Calculated properties

* C [Fd-3m], Si on C's site at the 90° Shockley partial, Burgers vector 1/6⟨112⟩, line along ⟨110⟩, glide plane (111), core structure: glide set, with the double-period reconstruction, one defect per 10.1 Å of line: HSE06 on r2SCAN geometries (remark: the same calculation in r2SCAN missed its lab check in Si) segregation energy to the dislocation for charge state 0, sign chosen so that positive means attraction 2.66 eV